[DFT-PBE] tetragonal Bi2EuO4Br in P4/mmm, tetragonal: magnetic moment = 0.00 μB per atom